Compound	System	Functional	Effective coordination number of Gd	Mean bond length of Gd [Å]	Effective coordination number of Zr	Mean bond length of Zr [Å]	Effective coordination number of Si	Mean bond length of Si [Å]
polar orthorhombic (space group No. 29) ZrO2 co-substituted with Gd (6.25% of cation sites) and Si (3.12% of cation sites) plus compensating O-site vacancies (1.56% of O sites)	fully relaxed, single Zr29Gd2SiO63 SQS	r2SCAN+rVV10	6.7	2.296	6.5	2.139	4.0	1.679